First-principles data

## the reaction Ni(CO)* → Ni* + CO* on Al-terminated Ni2Al3(10-11)
r²SCAN+rVV10//rev-vdW-DF2 results
remark: the same calculation in rev-vdW-DF2 missed its lab check
activation barrier relative to the adsorbed reactant: 1.10 eV

## O vacancy with 2 N in place of 2 O beside it near the interface of amorphous HfO2 on amorphous InGaZn4O7, within non-crystalline InGaZn4O7, 0.6 Å from interface no. 1
DFT-HSE06 results
remark: one site in one model; a metastable level; a nearby site is lower; a lower state of another sort isn't counted; includes a wider rearrangement of the stack; an unsure charge correction; this method missed its lab check
+5/+4 CTL referenced to the VBM of amorphous InGaZn4O7: 1.35 eV

## amorphous-phase HfSiO4, reaction Hf-O + CH3OH → Hf-OCH3 + H-O of one molecule with one Hf-O bond, empty glass, r(Hf–O) = 1.87 Å, one bond chosen for a low product energy, attacked HfO_6, leaving OHf_2, angle to the bond 149°
r²SCAN+rVV10 results
remark: a learned potential made the glass
Bader effective charge of the Hf being attacked: 2.62 e
leaving O Bader charge: -1.22 e

## wurtzite AlN [P63mc], S on N's site next to Si on Al's site, charge +1, spin 1/2, about Cs symmetry, nucleus: Si with 3 N at 1.77 to 1.78 Å and 1 S at 2.30 Å, part of the defect and with the most spin
DD-PBE0 on HSE06 geometries results
remark: the isotropic part lacks core polarization
²⁹Si isotropic hyperfine coupling constant: -291 MHz
axial spin-dipolar term b of the ²⁹Si A-tensor (A∥ = a_iso + 2b): -44.4 MHz

## α-cristobalite SiO2(101) with a single-silanol density of 4.9 nm⁻², reaction O-SiH3* + OH → O-SiH2(OH)* + H (ligand's substitution by a radical; following O-H* + SiH3(NiPr2) → O-SiH3* + HNiPr2; the grafted Si is bonded to one O of the surface), computational cell spanning 1.63 nm^2
HSE06-D3(BJ)//r²SCAN+rVV10 with a ωB97M-V cluster correction results
remark: not checked against measurements
reaction energy with reactants and products at infinite separation: -2.04 eV
reaction energy from isolated reactants to adsorbed products (before desorption): -2.07 eV
desorption energy of the gas-phase product: 0.03 eV

## ferroelectric orthorhombic HfO2, titanium substituting for hafnium (Ti_{Hf}), charge +2, spin 1, about C1 symmetry, nucleus: Ti with 7 O at 1.91 to 2.25 Å, part of the defect, 2.25 Å from the atom with the most spin
PBEsol on HSE06 geometries results
remark: transition-metal guests' couplings missed their lab check; a lower, rearranged state exists; much of the isotropic part may be the PAW potential's error; the electron may be partly the host's own; the orbital term is left out, and may be large
⁴⁷Ti isotropic hyperfine coupling constant: 2.56 MHz

## SiH3SiH2SiH2–H bond-breaking step Si3H8* → SiH3SiH2SiH2* + H* on Si-terminated Mo3Si(110) with 3.7 N(CH3)2 nm⁻² preadsorbed, periodic surface cell of 1.35 square nanometres
harmonic transition-state theory on rev-vdW-DF2 results
remark: this method missed its lab check on clean surfaces' barriers; the layer rearranges into a higher form than its reference, and a lower one may exist; the search may have missed a lower arrangement of the layer
common logarithm of the rate constant of the back reaction in s⁻¹ per site, at 300 °C and unit coverages: 8.0
log10 of the probability of reaction per impinging gas molecule at 300 °C, provided the layer does not block it: 0.0

## clean (0001) surface of ruthenium, band of the antisymmetric deformation of CH3 bonded to Ru and Si (the lower in wavenumber of 2 such; 2 modes per cell) at the reacting site before the step Cl* + SiMe3* → SiMe3Cl (earlier: SiMe3Cl dissociates at its bond to Cl), slab model with a cell area of 1.0 nm²
rev-vdW-DF2 results
remark: not checked against measurements
infrared band strength per cell for out-of-plane polarisation: 2.4 km/mol

## hydroxylated bixbyite Y2O3(111) with 3.1 bridging OH/nm², reaction OH* + CF3COOH → O2CCF3* + H2O (surface group's replacement), 1.94 nm² simulation cell
r²SCAN+rVV10 results
remark: not checked against measurements
energy of the separated products relative to the separated reactants: -1.27 eV

## the reaction WCl6* + H* → WCl5* + HCl* on W(110)
optB88-vdW//rev-vdW-DF2 results
remark: this method puts whole depositions too far uphill
reaction energy E_rxn, non-interacting separate adsorbates: -1.42 eV

## pseudomorphic Al0.25Ga0.75N/GaN(0001), Al atom (bonded to 3 N at 1.81 to 1.82 Å; 2.4 Å from the defect's centre; 0.8 Å into the Al0.25Ga0.75N from the interface at the N face (000-1) of GaN) at an N vacancy (charge +3; 1.6 Å into the Al0.25Ga0.75N from the interface at the N face (000-1) of GaN) in a stack
HSE06 ΔSCF results
remark: atoms' shifts narrowly missed their lab check; one small model of the interface; the alloy is an ordered stand-in; the frozen core made Al's shifts 12% off in test molecules
Al 2p core-level shift relative to the same atom in the defect-free structure: 1.83 eV

## monoclinic ZrO2 [P21/c], defect pair of carbon substituting for oxygen and calcium substituting for zirconium (C_{O}–Ca_{Zr}), ground-state structure at each charge state q
DD-r²SCAN results
remark: not checked against measurements
trace of the relaxation volume tensor for q = +4, EF at the VBM: 15.8 Å^3
relaxation volume ΔV_rel of the +4 charge state, Fermi energy at the conduction band edge: 17.1 Å^3
dE_f/dε_∥ ((001) biaxial strain, tension positive, charge state +4, EF = E_VBM): -180 meV/%
dE_f/dε (uniaxial stress ∥ [100], tensile ε > 0, q = +4, EF = E_VBM): -68 meV/%

## cubic BN [F-43m], defect pair of beryllium substituting for boron and a nitrogen-site vacancy (Be_{B}–V_{N}), charge -1, spin 1/2, about Cs symmetry, nucleus: B with 3 N at 1.54 to 1.62 Å, 2.67 Å from the atom with the most spin, mean of 2 alike
DFT-HSE06 results
remark: in a test radical the isotropic part was over 25% off the all-electron value
¹¹B Fermi contact term A_iso: 68.4 MHz
A_dip(¹¹B) (A∥ = A_iso + 2A_dip): 7.12 MHz

## amorphous In-Ga-Zn oxide (In:Ga:Zn = 2:1:3), In atom (bonded to 6 O; 3.86 Å from the defect) at interstitial H (charge -1; as a hydroxyl; nearest metals In at 2.5 Å, In at 2.5 Å, Zn at 2.9 Å, In at 2.9 Å and Zn at 3.0 Å)
DFT-r2SCAN results
remark: not checked against measurements; a learned potential made the glass; metals trap two of the electrons, and in HSE06 such forms are almost never as stable as charge +1; includes a lasting rearrangement of the glass; without the cell's charged background, about 0.2 eV higher per unit of positive charge; with the core hole its sign may differ
ΔEB(In 1s, initial state) with respect to the pristine-film In average: 0.15 eV
initial-state ΔBE(In 1s) vs. the same atom without the defect: 0.18 eV

## reaction Al(C2H5)(EtCp)* → Al(C2H5)* + (EtCp)* on Al/Ru-terminated RuAl(110)
rev-vdW-DF2 results
TS Al···C distance (bond cleavage): 2.69 Å
ν‡ (magnitude of the imaginary frequency, fixed slab): 104 cm⁻¹
net atomic Bader charges summed over the adsorbate in the transition state: 0.17 e
ZPE difference between transition state and initial state: 0.00 eV

## the gas-phase dissociative ionization e⁻ + BMe2(acac) → BMe2⁺ + acac + 2 e⁻, acac: acetylacetonato
B2GP-PLYP-D3(BJ)//ωB97X-D3(BJ) results
remark: not checked against measurements
minimum energy thermochemically required for the reaction at 0 K: 11.64 eV